Calculated properties

Within r2SCAN on HSE06 geometries, Fe on Si's site in 4H-SiC (P63mc) (4H polytype, charge +2, spin 1, on the hexagonal site of Si, about C3v symmetry, nucleus: C with 1 Fe at 1.91 Å and 3 Si at 1.92 to 1.93 Å, 1.91 Å from the atom with the most spin, mean of 3 alike) (remark: may be spin-contaminated; in a test radical the isotropic part was over 25% off the all-electron value) is found to have an isotropic ¹³C hyperfine coupling constant of -9.59 MHz and an anisotropic ¹³C HFC A_aniso (A∥ = A_iso + 2A_aniso) of -3.18 MHz.

A divacancy (V2) in cubic diamond (carbon) (charge 0, spin 1, about C2 symmetry, nucleus: C with 3 C at 1.49 to 1.51 Å, with the most spin, mean of 2 alike) was studied in PBEsol on HSE06 geometries (remark: the ground state is unsure; may be spin-contaminated), where its isotropic ¹³C hyperfine coupling constant equals 68.3 MHz, its anisotropic ¹³C HFC A_aniso (A∥ = A_iso + 2A_aniso) equals 17.6 MHz and its net unpaired spin inside the atomic Voronoi polyhedron equals 0.336 electrons.